First-principles data

According to r2SCAN+rVV10, RbTlNpBr6 (P-31c) has a neptunium site moment of 2.97 Bohr magnetons.

According to r2SCAN+rVV10, TlCdNpCl6 (P-31c) has a neptunium site moment of 3.69 Bohr magnetons.

According to r2SCAN+rVV10, Tl2AlCr2Te6 (C2/m) has an aluminum site moment of 0.06 Bohr magnetons and a chromium site moment of 3.13 Bohr magnetons.

At the r2SCAN level, Ti4CoPd3 (P4/mmm) shows a cobalt site moment of 1.31 Bohr magnetons.